Crystal  Case  Theory  Remark  Initial-state shift in the 1s binding energy of one oxygen atom caused by the defect centered 4.1 Å away [eV]
SiO2 on Si(001) under 1.5% biaxial tension  Si dangling bond (backed by two Si and one O) (charge 0; spin moment 1 μB; 0.8 Å into the Si from the interface; nearest its centre are Si at 0.0 Å, O at 1.6 Å and Si at 2.3 Å) in a stack  PBEsol on HSE06 geometries  atoms' shifts narrowly missed their lab check; one small model of the interface  0.07